{"formula": "KNa4CuO2Se", "sg": "P4/mmm", "xc": "DFT (LDA)", "volume [Å^3/atom]": 19.5}
{"formula": "Cu2 Lu2 S2 Se1 Te1", "sg": "Cm", "xc": "r²SCAN+SOC", "volume [Å^3/atom]": 22.3}